First-principles data

| Compound | Space group | Method | Refractive index at long wavelengths | Electronic permittivity | Refractive index at 589 nm | Birefringence at long wavelengths | Birefringence at 589 nm | Onset of direct absorption at 1 per μm [eV] |
|---|---|---|---|---|---|---|---|---|
| orthorhombic CaYAgTe3 | Cmcm | r2SCAN+rVV10 shifted to the HSE06 gap | 2.92 | 8.55 | 3.36 | 0.058 | 0.162 | 1.70 |
| K2ThRe2N6 | C2/m | r2SCAN shifted to the HSE06 gap | 2.34 | 5.49 | 2.50 | 0.385 | 0.474 | 2.84 |